We ran r²SCAN on Al6Pt3Ni2Co (space group No. 6) (same cell size and shape as CoNi2Cu3Al6) and found that its density of states within about 0.4 eV of the Fermi level is 0.336 states/eV per atom, its spin polarisation near the Fermi level is -8.11 % and its largest spin moment on one atom is 1.096 μB.

We ran HISS on Bi3Ba6N2 (space group No. 139) (remark: doubtful: it relaxed to a cell whose proportions differ from the given one's by over 8%) and found that its density of states within about 0.4 eV of the Fermi level is 0.494 states/eV per atom.

When In3Cu2Ni6Pd (space group No. 156) is calculated with r²SCAN, the density of states within about 0.4 eV of the Fermi level is 0.767 states/eV per atom.

When filled skutterudite Ru4LaSb12 is calculated with r2SCAN+rVV10, the density of states within about 0.4 eV of the Fermi level is 0.508 states/eV per atom.